First-principles data

Clᵢ in Ba₃Nb₁₆O₂₃ in Cmmm, No. 65 was studied in r²SCAN (remark: with the framework broken), where its Eb of one added Cl atom equals -2.18 eV.

Within r²SCAN, Clᵢ in Ni₂Si₃ in P6₃/mmc, No. 194 (remark: with the framework broken) is found to have an Eb of one added Cl atom of -3.02 eV.